Crystal	Space group	Method	Formation energy [eV/atom]
Mo6IrY11Ba18O54	P-1	r2SCAN meta-GGA	-3.09
Al2GaZnSiN5	P21	HSE06 hybrid DFT	-1.06
Cu31LaCa15SrO64	P1	r²SCAN+U	-1.52
GaRbC9Te2	Fmmm	r²SCAN+rVV10	-0.20